Calculated properties

With r2SCAN, we obtain for the (310) surface of A15 trichromium silicide a γ_surf of 2.54 J/m².
With r2SCAN, we obtain for the (101) surface of MnIrSi (Pnma) a γ_surf of 1.90 J/m².
Calculations on the (-111) surface of Ti7Mo(CO3)16 (P-1) with r2SCAN (remark: perhaps lowered by a distortion) yield a γ_surf of 0.59 J/m².
With r²SCAN+rVV10, we obtain for the (01-15) surface of rhombohedral ZnSnBiAs (R3m) a γ_surf of 0.52 J/m².
Calculations on the (10-1) surface of triclinic TcIn₃₂As₇P₂₄ (P1) with r²SCAN+rVV10 yield a γ_surf of 0.77 J/m².
Calculations on the (10-13) surface of TlSnTe2 (P-3m1) with r²SCAN+rVV10 yield a γ_surf of 0.37 J/m².
Calculations on the (102) surface of tetragonal Ag₂BeGeSe₄ (I-4) with r2SCAN yield a γ_surf of 0.43 J/m².
Calculations on the (041) surface of orthorhombic thorium digermanide (Cmmm) with r2SCAN yield a γ_surf of 1.12 J/m².
With r2SCAN, we obtain for the (112) surface of VCr2C (Cmcm) (no spin) a γ_surf of 3.32 J/m².
With r2SCAN, we obtain for the (105) surface of tetragonal LiNi₂P₂ (I4/mmm) (non-spin-polarized) a γ_surf of 1.01 J/m².
With r2SCAN, we obtain for the (151) surface of orthorhombic Ta₅Au (Cmmm) a γ_surf of 2.58 J/m².
With r2SCAN, we obtain for the (210) surface of tetragonal TiTa₂B₂ (P4/mbm) a γ_surf of 3.16 J/m².